DFT results

r2SCAN+rVV10 gives the etch step (*O)3SiF + HF(g) → (*O)2SiF2 + *OH (HF breaking the Si-O back bond, with a neighbouring group of the surface as the proton's relay) on low quartz SiO2(10-10) with 7.6 vicinal silanols per square nanometre (1.31 nm² cell) an outward supercell dipole with surface-bound products minus that of the starting surface of -0.16 e Å.